Calculated properties

Q: What does r2SCAN+rVV10 give for BrF3 adsorbed on bare Cu(111) (coverage 1.14 per nm², reacted: split into Br (on Cu) and 3 × F (on Cu), 3 Br-F bonds opened)?
A: The net Bader charge on the adsorbate's original atoms is -2.53 e and the adsorbate-induced work-function shift, Δφ is 0.56 eV.

Q: What does r2SCAN-D4/SMD//B3LYP-D4 with 12 explicit outer waters give for the aqueous-phase conversion of [MoO3(OH)]⁻ to [MoO3(H3SiO4)]⁻ by H4SiO4 with release of H2O (ligand, in any protonation state: silicate) (remark: not checked against measurements, and ωB97M-V/SMD's mean absolute error on binding constants is 1.8 log units)?
A: The decadic logarithm of K_eq at 25 °C is -0.6.

Q: What does RPBE ΔSCF on r2SCAN+rVV10 geometries give for a surface Ru atom (bonded to 6 Al and 4 Ru, and to I of the adsorbate; 0.1 Å above the adsorbate-free surface's top heavy atom; one of 2 alike) beside intact adsorbed SiH2I2 on pristine RuAl(110) (at a coverage of 1.00/nm²) (remark: its lab check passed, but had no case like this; at best metastable, as a reacted form is lower)?
A: The Ru 3d5/2 binding energy shift relative to the substrate peak is 0.10 eV.

Task: estimate the HSE06 on r2SCAN geometries result for an O atom (bonded to 2 Ga and 2 Zn; to 1 Ga and 2 Zn without the defect; 2.94 Å from the defect) at an O vacancy holding two H (charge 0; as two H on metals; the missing O was bonded to 2 In and 1 Ga; nearest metals Ga at 1.7 Å, In at 2.0 Å, In at 2.4 Å, Ga at 3.3 Å and Zn at 3.8 Å) in reduced-density amorphous InGaZnO4 (ρ = 4.75 g cm⁻³) (remark: such values missed their lab check; a learned potential made the glass; the sign means little, as η is near 1).
Answer: ¹⁷O quadrupolar coupling constant C_Q -3.02 MHz

Task: estimate the RPBE result for MeOH adsorbed on TiN(111), with a full layer of O in the places of the next N (molecular adsorption, coverage 1.08 nm⁻²) (remark: not checked against measurements; the slab relaxes otherwise than in r2SCAN+rVV10; an idealized termination).
Answer: adsorption energy, negative when adsorption is favourable -0.14 eV

Task: estimate the r2SCAN result for a Ga atom (bonded to 5 O; 3.61 Å from the defect) at interstitial H (charge +1; as a hydroxyl; nearest metals Ga at 2.4 Å, In at 2.4 Å, Ga at 2.6 Å, Ga at 2.6 Å and In at 2.8 Å) in amorphous In-Ga-O with In:Ga = 2:1 (remark: such values missed their lab check; a learned potential made the glass; includes a lasting rearrangement of the glass; the sign means little, as η is near 1).
Answer: ⁷¹Ga quadrupole coupling constant (C_Q) -12.9 MHz and quadrupolar asymmetry parameter η_Q 0.96

Q: What does detailed balance with unit sticking on r2SCAN+rVV10//rev-vdW-DF2 give for CH3I adsorbed on Rh(111) (remark: the same calculation in rev-vdW-DF2 missed its lab check on binding energies; the slab's lower magnetic state isn't used)?
A: The desorption rate constant at 200 °C, log10(k/s⁻¹) is 0.7, the desorption rate constant at 300 °C, log10(k/s⁻¹) is 3.2 and the desorption rate constant at 400 °C, log10(k/s⁻¹) is 4.9.

Q: What does r2SCAN ΔSCF on r2SCAN+rVV10 geometries give for a C atom (in a molecule with no bond to the surface; bonded to H and 2 C) of intact adsorbed hexafluoroacetylacetone (enol) on am-SiO2 with a surface OH concentration of 4.1 per nm² (at a coverage of 0.69/nm²) (remark: its lab check passed, but had no case like this; one small patch, and a learned potential made the glass; the surface is metastable, as it has a lower form)?
A: The C 1s core ionization energy (relative to the vacuum level of the surface with no adsorbate, calibrated using one experimental peak) is 291.12 eV.

Task: estimate the r2SCAN result for tetragonal (P42/nmc) HfO2 with Sc on 12.5% of the cation sites and Nb on 12.5% of the cation sites (stress-free, one quasi-random Hf24Sc4Nb4O64 cell) (remark: not checked against measurements; the tetragonal cell is distorted, and is tetragonal only on average).
Answer: ⟨ε_∞⟩ 4.88

Q: What does PBE0-D3(BJ)//ωB97X-D3(BJ) give for gaseous MoCl(CO)2 (name: dicarbonylchloromolybdenum) (remark: not checked against measurements; a ground state's spin is unsure)?
A: The vertical ionisation energy (VIE) is 8.50 eV, the adiabatic ionisation potential (AIP) is 7.92 eV, the EA (vertical) is 2.06 eV and the adiabatic electron affinity is 2.45 eV.

Task: estimate the ωB97M-V//ωB97X-D3(BJ) result for the gas-phase dissociation BH3⁺ → BH2 + H⁺ (remark: not checked against measurements).
Answer: dissociation energy at 0 K 6.11 eV

Task: estimate the HSE06-D3//r2SCAN+rVV10 result for Ru(EtCp)2 adsorbed on bare bixbyite In2O3(111) (coverage 0.56 per nm², intact) (remark: not checked against measurements).
Answer: adsorption energy, negative when adsorption is favourable -1.45 eV

Q: What does r2SCAN with HSE06 band edges give for interstitial Ru in YAl3N4 (Cm) (an ordered alloy, in the growth that favours it most, with chemical potentials relative to the elements of 0 eV for Ru) (remark: a lower state may be missing; not converged with the cell's size; not checked against measurements)?
A: The E_f(q = -3, E_F = E_VBM) is 14.35 eV.

Task: estimate the LAK on r2SCAN geometries result for an O atom (bonded to 3 In and 1 Ga; 3.42 Å from the defect) at an O vacancy (charge +2; the missing O was bonded to 2 In and 2 Zn; nearest metals Zn at 1.9 Å, In at 2.2 Å, In at 2.3 Å, Zn at 2.6 Å and Ga at 3.2 Å) in amorphous In-Ga-Zn oxide (In:Ga:Zn = 5:1:6) (remark: such values missed their lab check; a learned potential made the glass; the sign means little, as η is near 1).
Answer: ¹⁷O quadrupolar coupling constant C_Q -1.66 MHz

Task: estimate the rev-vdW-DF2 result for solid Cu(tfac)2 (molecular crystal, space group P-1, 1 formula unit per primitive cell).
Answer: ρ 2.012 g/cm³ and lowest optic mode frequency at the Brillouin-zone centre 30 cm⁻¹

Task: estimate the BEEF-vdW on rescaled rev-vdW-DF2 geometries result for Si in place of one Mo atom 1.4 Å below the Mo(100) surface (remark: the same calculation in rev-vdW-DF2 missed its lab check on pure metals).
Answer: ΔE_sub (Si from Si(s), Mo to Mo(s)) -0.22 eV and E_seg (vs. equivalent site 4.6 Å deep, negative when this site is preferred) -0.13 eV